| Formula | Case | Method | Remark | Mean cation q<sub>Bader</sub> (cation layer 7 from the higher-E<sub>vac</sub> face) [e] | Mean cation q<sub>Bader</sub> (cation layer 8 from the higher-E<sub>vac</sub> face) [e] |
|---|---|---|---|---|---|
| free-standing (011) slab of monoclinic (P21/c) Hf<sub>0.5</sub>Zr<sub>0.5</sub>O<sub>2</sub> with 8 cation layers | hafnium and zirconium occupying alternate planes, 1 HF added to each face of the 38 Å² cell | r2SCAN+rVV10 | not checked against measurements; sensitive to the arrangement of H | 2.66 | 2.66 |